Calculations on Sr2CoRu3Si4 [P-4m2, No. 115] with r2SCAN yield a bulk modulus of 83 GPa.
With HSE06, we obtain for Cu2ZnGeTe3S [Cm, No. 8] a theoretical least direct gap of 0.66 eV and a theoretical band gap with spin-orbit coupling of 0.37 eV.
Calculations on the (103) surface of Hf2Au [I4/mmm] with r2SCAN yield a surface energy of 1.80 J/m².
Calculations on a Cu interstitial defect (Cu_i) in ZnHfN2 [P3m1, No. 156] with r2SCAN, against HSE06's band edges yield a defect's donor level, below the conduction-band bottom of 0.28 eV, a defect's acceptor level, above the valence-band top of 3.18 eV and a defect's deepest level, from the nearer band edge of 0.28 eV.
With r2SCAN, we obtain for Nb12AlSn3 [Pmmm, No. 47] a volume of 18.4 Å³ per atom.
With r2SCAN, we obtain for ScWN3(22-1) surface [C2/c, No. 15] a surface energy of 1.37 J/m².
Calculations on MgZn2O3 [Cmc21, No. 36] with r2SCAN yield an electronic permittivity by r2SCAN of 3.62.
Calculations on Pb2Pa2O7 [Cmmm, No. 65] with r2SCAN yield a formation energy of -2.92 eV per atom.
Calculations on ordered Ga0.5Al0.5Sb(100) surface [P-4m2, No. 115] with r2SCAN+rVV10 yield a surface energy of 0.73 J/m².
Calculations on SrPtCd2 [Cmcm, No. 63] with r2SCAN+rVV10 yield a shear modulus of 24 GPa and a Young's modulus of 63 GPa.
Calculations on Mg2Sn3O8 [P63mc, No. 186] with r2SCAN yield a formation energy of -2.15 eV per atom.
Calculations on V3WAl2C2 [P63/mmc] with r2SCAN yield a net magnetic moment of 0.00 μB per atom.
With r2SCAN, we obtain for Zn2Si2AsP3 [C2] a density of 3.77 g/cm³, an energy above competing phases of 4 meV/atom and a cohesive energy of 3.53 eV/atom.
Calculations on orthorhombic perovskite NdVO3 with HSE06 yield a density of 6.84 g/cm³ and an energy above competing phases of -89 meV/atom. Experiment gives it a density of 6.868 g/cm³ (perovskite, from unit-cell volume).
With evGW0, we obtain for AgCd2InS4 [Pmn21] a theoretical band gap of 2.14 eV.
Calculations on Tm2Ni4Ga3 [Cmce, No. 64] with RPBE yield an adsorption energy of H by RPBE of -0.72 eV, an adsorption energy of CO by RPBE of -1.709 eV and an adsorption energy of H less that of CO by RPBE of 0.99 eV.